Calculated properties

CaSi$_{2}$O$_{5}$ [P-1] by DFT-r2SCAN → position of the strongest infrared absorption band 875 cm-1, intensity of the strongest IR band 1025 km/mol, infrared intensity sum 6691 km/mol, highest polar LO phonon frequency 1085 cm-1
HfZr3O8 [I-42m] by DFT-r2SCAN (remark: signs depend on the cell's orientation) → linear EO (Pockels) coefficient r$_{41}$ 0.47 pm/V, linear EO (Pockels) coefficient r$_{63}$ 0.31 pm/V